Computed values

With r2SCAN+rVV10, we obtain for an unsupported (110) nanosheet comprising 12 cationic layers of t-HfO2 (P42/nmc) (Miller indices referred to a 3.6 × 3.6 × 5.2 Å cell, clean surface) (remark: not checked against measurements; it may have no barrier to the lower form; only metastable) a modulus of the in-plane polar displacement u_IP (cations relative to anions, slab centre) of 0.061 Å and a magnitude of the cation off-centring relative to the anions, perpendicular to the surface, at the centre of the film of 0.000 Å. With r2SCAN+rVV10, we obtain for a (001) slab in vacuum with 4 cation layers cleaved from bulk θ-Al2O3 (space group C2/m) (Miller indices referred to a 11.8 × 2.9 × 5.6 Å cell, clean surface) (remark: not checked against measurements; it may have no barrier to the lower form; only metastable) a modulus of the in-plane polar displacement u_IP (cations relative to anions, slab centre) of 0.061 Å and a magnitude of the cation off-centring relative to the anions, perpendicular to the surface, at the centre of the film of 0.023 Å.